Calculated properties

transition-state theory on HSE06-D3(BJ)//r²SCAN+rVV10 run on a-Si3N4 slab terminated by NH2 (4.3 nm⁻²) and NH (4.3 nm⁻²), reaction [C5HF6O2]* + HfCp(NMe2)3 → NMe2* + [C5HF6O2]Hf(C5H5)(NMe2)2 (HfCp(NMe2)3 = (cyclopentadienyl)tris(dimethylamido)hafnium) at a full inhibitor layer of hexafluoroacetylacetone (enol) (bound by Hhfac + NH2* → C5HO2F6* + NH3; 1.7 per nm²), 1.16 nm² cell, gas at 10 Pa (remark: not checked against measurements; a higher saddle may lie on the way; its edge-sharing tetrahedra may be unusually reactive; one patch of a glass that a learned potential made; the slab has a lower form; with estimated vibrations) finished: common logarithm of the net per-site reaction rate in s⁻¹ at 150 °C, competition from other reactions ignored = -37.9, common logarithm of the net per-site reaction rate in s⁻¹ at 250 °C, competition from other reactions ignored = -31.5, common logarithm of the net per-site reaction rate in s⁻¹ at 350 °C, competition from other reactions ignored = -27.1
RPBE//r²SCAN+rVV10 run on initially bare Ag(100), after adsorbing 3.0 Cl per nm², 1.33 nm² cell (remark: r2SCAN+rVV10 missed its lab check on level shifts) finished: work function = 4.98 eV, Φ(modified) − Φ(unmodified) = 0.93 eV
ωB97M-V//ωB97X-D3(BJ) run on dissociative electron ionisation of an isolated TaO2H molecule giving neutral Ta(O)H, O⁺ and 2 outgoing electrons (remark: not checked against measurements; a ground state's spin is unsure) finished: 0 K thermochemical threshold energy = 20.93 eV
HSE06 on r²SCAN+rVV10 geometries run on unsupported (011) nanosheet comprising 7 cationic layers of orthorhombic Pbcn-Hf0.5Zr0.5O2, indexed on a 4.9 × 5.7 × 5.2 Å cell, Hf and Zr in alternate planes, bare (remark: this method missed its lab check; the k-mesh can miss a band edge) finished: ionisation energy I from bulk Ev at the face with higher E_vac = 8.71 eV, IP (bulk VBM, lower-vacuum-level side) = 8.45 eV
PBEsol at r²SCAN's lattice run on InGaZnO4 [P2/m], N on O's site next to interstitial H, Ga and Zn ordered in rows, charge 0, Cs symmetry finished: H...O separation between the hydrogen of the defect and the closest acceptor it points towards = 2.026 angstrom, N-H bond distance at the defect site = 1.029 angstrom
DD-RSH-CAM run on 1T-HfS2 [P-3m1], interstitial B (remark: a lower state may be missing; the guest may have taken a host atom's site; this method missed its lab check) finished: max. stable charge state q = 3 e
optB88-vdW//rev-vdW-DF2 run on surface reaction CH3CH2OH_ads → CH3CHOH_ads + H_ads on Mo(110) with 10.7 × 10¹⁴ cm⁻² of preadsorbed F, 1.12 nm² cell (remark: not checked against measurements; the layer rearranges into a higher form than its reference, and a lower one may exist; the layer has a lower arrangement that the search missed) finished: reaction energy relative to isolated adsorbed species, without coadsorbate interactions = 0.36 eV
r²SCAN+rVV10 run on (110) surface of silicon with one H atop every top-layer Si atom, etch step (*Si)(*SiH)SiF2 + H2O(g) → (*Si)SiF2(OH) + *SiH2 (H2O breaking the Si-Si chain bond; once the site has reacted with 1 HF), 1.25 nm² cell finished: length of the newly formed Si-O bond in the product = 1.66 angstrom, length of the newly formed Si-H bond in the product = 1.49 angstrom
r²SCAN+rVV10//rev-vdW-DF2 run on HCO* dissociation to CO* and H* on C54-phase TiSi2(131) with mixed Si/Ti termination (indexed with a < b < c) (remark: the same calculation in rev-vdW-DF2 missed its lab check) finished: Ea from the adsorbed reactant = 0.69 eV
ωB97M-V without VV10//ωB97X-D3(BJ) run on gaseous VCl3(NMe2), name: trichloro(dimethylamido)vanadium finished: permanent dipole moment (PDM) = 4.54 D
HSE06 run on cubic diamond (carbon), interstitial Fe (Fe_i), charge +1, 1 unpaired electron (remark: from a small supercell, whose images affect the defect strongly) finished: on-site force constant of Fe along the softest direction = 45.3 eV/Å², on-site force constant of Fe along the intermediate principal axis = 51.6 eV/Å², on-site force constant of Fe along the stiffest direction = 73.3 eV/Å²
r²SCAN run on a-InGaZnO (In:Ga:Zn = 2:3:1), H atom (neighbours Ga at 1.62 Å (which has 3 O), In at 2.08 Å (5 O); nearest O at 2.61 and 2.65 Å) at an O vacancy holding one H (charge -1; as H on metal; the missing O was bonded to 2 In, 1 Ga and 1 Zn; nearest metals In at 1.5 Å, In at 1.8 Å, In at 2.6 Å, In at 2.8 Å and Ga at 3.4 Å) (remark: such values missed their lab check, which had only other elements; a learned potential made the glass; metals trap two of the electrons, and in HSE06 such forms are almost never as stable as charge +1) finished: ²H quadrupolar coupling constant (C_Q) = 0.078 MHz, ηQ = 0.10
DD-r²SCAN run on alpha-quartz silicon dioxide [P3_221], substitutional Ir impurity at the Si site (IrSi), net spin 3 μB at charge 0 and 2 μB at charge -1, in a metastable form at charge -1 (remark: such values missed their lab check) finished: photoluminescence linewidth at 0 K for recombination of a conduction-band electron with the defect in charge state 0 = 0.57 eV, emission FWHM at 0 K for hole capture in charge state -1 = 0.58 eV
PBEsol run on ruthenium aluminide [Pm-3m], random distribution of S on the Al sublattice, 6.1 per 100 lattice sites, or 12% of the Al sites finished: typical S–S nearest-neighbor distance = 3.76 angstrom, typical separation of S from its nearest Al neighbour = 2.92 angstrom, typical separation of S from its nearest Ru neighbour = 2.33 angstrom, typical Al–Al nearest-neighbor distance = 2.88 angstrom, typical separation of Al from its nearest Ru neighbour = 2.54 angstrom, typical Ru–Ru nearest-neighbor distance = 2.86 angstrom
ωB97M-V/SMD//B3LYP-D4 run on second intermediate in the aqueous cleavage of the Si-O bond of SiF2-O in the ring SiF2O(SiH2O)4 (a cluster model of SiO2) by water (helped by H3PO4), 3 further explicit waters, etchant at 1 mol/L, associative path; at this point: adduct finished: Wiberg bond index of the Si–O bond to the leaving group = 0.39, IAO charge on the central Si atom = 1.99 e, IAO charge q(O) of the leaving atom = -0.85 e
scalar-relativistic r²SCAN run on isolated neutral Ga–Hg diatomic system, lowest electronic state found, positive if the Hg end is positive finished: permanent dipole moment (PDM) at R = 0.8 Å = -1.58 D, permanent dipole moment (PDM) at R = 0.9 Å = -0.55 D, permanent dipole moment (PDM) at R = 1 Å = -1.24 D, permanent dipole moment (PDM) at R = 1.1 Å = -0.77 D, permanent dipole moment (PDM) at R = 1.2 Å = -0.52 D, permanent dipole moment (PDM) at R = 1.3 Å = -0.16 D